Simulation summary

At the HSE06 level, Ta(Hf) in 1T-HfS2 shows an E_ZPL (hole capture, initial charge 0) of 1.49 eV, a relaxation energy E_rel (hole capture, initial charge 0) of 0.31 eV, a ⟨ħω⟩ (h⁺ capture, initial q = 0) of 35 meV, a lower bound on the Huang–Rhys factor S for hole capture in charge state 0 of 8.7, a classical barrier for nonradiative hole capture in charge state 0 of 1.14 eV and an emission maximum assuming radiative hole capture by a center of charge 0 of 1.18 eV.